| Crystal | Functional | Formation energy ΔEf w.r.t. the atom in c-Si and a host carrying the same net charge [eV] |
|---|---|---|
| F hopping along Si³⁺-O-Si⁴⁺ at a Si(111)/SiO2 interface, model A (across 22: Si-O-Si 141°) at -2.4% strain with charge -1 | HSE06 (CP2K, on relaxed structures) | -3.20 |
| Si⁰–Si¹⁺–O diffusion pathway of B in Si(110)/SiO₂ interface model E (charge state +1, entry 47: Si–Si distance 2.34 Å, Si–O–Si angle 145°) | HSE06 (VASP, on relaxed structures, arrangements: 3) | 1.98 |
| O–Si(IV)–O diffusion step for gallium at the model E interface between Si(110) and SiO₂ (around site 18, Si–O–Si angles of 146° and 124°) in a cell carrying charge +1 | r2SCAN (VASP, on a learned potential's structure, spin orbit: False) | 2.78 |
| P jump along the O-Si⁴⁺-O unit around site 28 (Si-O-Si bond angles of 149° and 148°) in model E of the Si(111)-SiO₂ interface at a strain of +3.7% and a total charge of +1 | HSE06 | 4.04 |